First-principles data

Calculations on the band of the O-H stretch of hydrogen-bonded OH bonded to Si (one mode per cell) at the reacting site after the step Zr-O-H* + Hf(NMe2)4 → Zr-O-Hf(NMe2)3* + HNMe2 (earlier: ZrCl4 binds at O-H and loses Cl as HCl, then H2O replaces the grafted group's Cl with OH, releasing HCl (three times)) on low-cristobalite SiO2(101) (single-silanol coverage: 4.9 nm⁻²) (slab model with a cell area of 1.6 nm²) with r²SCAN+rVV10 (remark: the product may have lower forms) yield an average bond length for the stretching mode of 1.050 angstrom, an axial component of the bond's Cartesian interatomic force constant of 18.8 eV/Å² and a H···N hydrogen bond distance of 1.60 angstrom.